PuH2 (Fm-3m), neutral Pu vacancy, 24-atom cell; MVS (remark: not the ground state); density of states within about 0.4 eV of the Fermi level: 0.275 states/eV per atom; spin polarisation near the Fermi level: 28.68 %; net spin moment of the cell: 37.99 μB; largest spin moment on one atom: 5.242 μB
RbBrCl2 (R-3m), I substituting for Br, 1 in 12; DFT (PBEsol); substitution energy: -0.19 eV
Mn$_{2}$Te$_{3}$ (10$\bar{1}$1) (P6$_{3}$/mcm), 6.1 Å thick; PBEsol+DMFT; largest lasting moment of a d shell in the paramagnet: 3.657 μB; largest instantaneous moment of a d shell: 3.790 μB
CaLa4Ag5 (P4/mmm); DFT (PBEsol); calculated band gap: 0.00 eV
Fe$_{4}$Pt$_{5}$ (I4/mmm); r2SCAN meta-GGA; lattice constant a: 8.019 Å; lattice constant c: 3.979 Å
TaPt$_{2}$S$_{3}$Se$_{3}$ (P3m1); HSEsol; density of states within about 0.4 eV of the Fermi level: 0.178 states/eV per atom
CoCuSn$_{4}$ (1 0 1) (P4/mmm), 3.6 Å thick; DFT (PBEsol); density of states within about 0.2 eV of the Fermi level: 0.783 states/eV per atom; spin polarisation near the Fermi level: -26.51 %; largest spin moment on one atom: 0.630 μB
tetragonal FeSi$_{2}$, substitutional Co impurity at the Si site, substituted fraction x = 1/16; r2SCAN meta-GGA; density of states within about 0.4 eV of the Fermi level: 0.302 states/eV per atom; spin polarisation near the Fermi level: -2.93 %; net spin moment of the cell: 1.248 μB; largest spin moment on one atom: 1.322 μB